[LAK on r²SCAN geometries] amorphous InGaZnO4 (cooled at 270 K/ps), In atom (bonded to 4 O; to 6 O without the defect; 3.01 Å from the defect) at interstitial H (charge +1; as a hydroxyl; nearest metals Ga at 2.4 Å, Ga at 2.6 Å, In at 2.7 Å, In at 2.8 Å and Ga at 2.9 Å) (remark: such values missed their lab check, which had only other elements; a learned potential made the glass): quadrupole coupling C_Q of ¹¹⁵In = 263 MHz
[r²SCAN] amorphous In-Ga-Zn-O (In:Ga:Zn = 2:1:1), In atom (bonded to 4 O; to 6 O without the defect; 3.35 Å from the defect) at interstitial H (charge -1; as a hydroxyl; nearest metals Zn at 2.5 Å, Zn at 2.6 Å, In at 2.6 Å, In at 2.8 Å and Ga at 2.8 Å) (remark: such values missed their lab check, which had only other elements; a learned potential made the glass; metals trap two of the electrons, and in HSE06 such forms are almost never as stable as charge +1; includes a lasting rearrangement of the glass): quadrupole coupling C_Q of ¹¹⁵In = -143 MHz, field-gradient asymmetry η = 0.55
[HSE06 on r²SCAN geometries] amorphous In2O3, In atom (with a share of the trapped electrons; neighbours O at 2.10, 2.16 and 2.19 Å; nearest metal In at 2.85 Å; 3.41 Å from the defect) at interstitial H (charge -1; as a hydroxyl; nearest metals In at 2.7 Å, In at 2.8 Å, In at 2.9 Å, In at 3.0 Å and In at 3.1 Å) (remark: such values missed their lab check, which had only other elements; a learned potential made the glass; it may ionize in a larger cell; metals trap two of the electrons, and in HSE06 such forms are almost never as stable as charge +1): quadrupole coupling C_Q of ¹¹⁵In = -250 MHz, field-gradient asymmetry η = 0.83
[HSE06 on r²SCAN geometries] amorphous In-Ga-Zn oxide (In:Ga:Zn = 4:1:1), In atom (bonded to 6 O; to 5 O without the defect; 3.32 Å from the defect) at interstitial H (charge +1; as a hydroxyl; nearest metals Zn at 2.3 Å, In at 2.6 Å, Ga at 2.7 Å, In at 2.7 Å and In at 2.9 Å) (remark: such values missed their lab check, which had only other elements; a learned potential made the glass; includes a lasting rearrangement of the glass): quadrupole coupling C_Q of ¹¹⁵In = 275 MHz